| compound | symmetry | method | result |
|---|---|---|---|
| BiPt2Te3 | P3m1, No. 156 | r2SCAN+rVV10 | average volume per atom 25 Å^3/atom |
| Ge2TeSe | Pm | r2SCAN+rVV10 | spectrally averaged (400–700 nm) volume-normalised absorption of a small nanosphere in water 10.5 μm² per μm³ |